When the band of the antisymmetric B-H stretch of BH2 bonded to C and Si (one mode per cell) at the reacting site after the step BH3(g) → BH2* + H* (at the two atoms of one dimer (bare Si and bare C)) on clean Si(001)-2×1 (2.4 nm² cell) is calculated with r2SCAN+rVV10 (remark: not checked against measurements; the product may have lower forms), the IIR per cell (E ⊥ surface) is 0.0 km/mol.
When the band of the O-H stretch of OH bonded to Hf and Si (one mode per cell) at the reacting site before the step O-HfCl(OH)2* + H2O → O-Hf(OH)3* + HCl (earlier: HfCl4 binds at O-H and loses Cl as HCl, then H2O replaces the grafted group's Cl with OH, releasing HCl (twice)) on hydroxylated α-cristobalite SiO2(101) (single silanols, 4.9 OH/nm²) (1.6 nm² cell) is calculated with DFT (PBEsol) (remark: not checked against measurements), the IIR per cell (E ⊥ surface) is 19 km/mol.